At the LDA level, monoclinic TiTa₂W (space group #5) (remark: doubtful: it includes the strain energy of another functional's geometry) shows a mixing energy relative to TiW₃ and TiTa₃ in the Immm structure of -34.91 meV atom⁻¹.